First-principles data

DFT-HSE06 gives Cl on O's site next to Ge on Zr's site in monoclinic ZrO2 in P21/c (charge 0, spin 1/2, on the O site with 3 Zr at a mean 2.09 Å, about C1 symmetry, nucleus: O with 3 Zr at 2.11 to 2.19 Å, 2.49 Å from the atom with the most spin) (remark: this charge is never the stable one) a smallest-magnitude principal value of the ¹⁷O hyperfine tensor of -26.3 MHz, a ¹⁷O A-tensor eigenvalue of intermediate magnitude of -26.4 MHz, a ¹⁷O A-tensor eigenvalue of largest magnitude of -44.0 MHz and an A_iso^core(¹⁷O) of 4.24 MHz.
DFT-HSE06 gives Nb(Hf)–Al(Hf) in monoclinic hafnium oxide (charge -1, spin 1/2, about C1 symmetry, nucleus: O with 1 Nb at 2.03 Å and 2 Hf at 2.08 to 2.10 Å, 2.03 Å from the atom with the most spin) a smallest-magnitude principal value of the ¹⁷O hyperfine tensor of -6.43 MHz, a ¹⁷O A-tensor eigenvalue of intermediate magnitude of 6.65 MHz, a ¹⁷O A-tensor eigenvalue of largest magnitude of 7.33 MHz and an A_iso^core(¹⁷O) of 1.62 MHz.
DFT-HSE06 gives Ca on Al's site next to Si on Al's site in α-Al2O3 in R-3c (charge -1, spin 1/2, about C1 symmetry, nucleus: O with 3 Al at 1.79 to 1.93 Å, 2.29 Å from the atom with the most spin) (remark: this charge is never the stable one) a smallest-magnitude principal value of the ¹⁷O hyperfine tensor of -111 MHz, a ¹⁷O A-tensor eigenvalue of intermediate magnitude of -111 MHz, a ¹⁷O A-tensor eigenvalue of largest magnitude of -157 MHz and an A_iso^core(¹⁷O) of 10.7 MHz.
DFT-HSE06 gives the point defect Ga(Mg) in magnesium oxide (charge 0, spin 1/2, about Oh symmetry, nucleus: O with 6 Mg at 2.10 to 2.11 Å, 4.71 Å from the atom with the most spin, mean of 24 alike) (remark: this charge is never the stable one) a smallest-magnitude principal value of the ¹⁷O hyperfine tensor of -5.02 MHz, a ¹⁷O A-tensor eigenvalue of intermediate magnitude of -5.06 MHz, a ¹⁷O A-tensor eigenvalue of largest magnitude of -5.67 MHz and an A_iso^core(¹⁷O) of -0.01 MHz.